- diamond cubic elemental silicon [Fd-3m, #227], substitutional Co impurity (CoSi), charge -2, spin 3/2, about Td symmetry, nucleus: Si with 4 Si at 2.36 Å, 5.44 Å from the atom with the most spin, mean of 6 alike: DFT-HSE06 (remark: sensitive to the k-mesh) net spin on the atom (in its Voronoi cell) 0.001 electrons